amorphous SiO2 with 4.1 OH per nm², reaction O-H* + CoCp(CO)2 → O-Co(CO)2* + CpH (CoCp(CO)2 = dicarbonyl(cyclopentadienyl)cobalt), 1.45 nm² cell, gas at 10 Pa
functional: transition-state theory on optB88-vdW//r2SCAN+rVV10
remark: not checked against measurements; one patch of a glass that a learned potential made; other bonds change too; the slab has a lower form
kB T² d ln k_des/dT for the gaseous product at 250 °C: 0.61 eV
log10 of the rate coefficient for desorption of the gaseous product in s⁻¹ at 250 °C: 10.3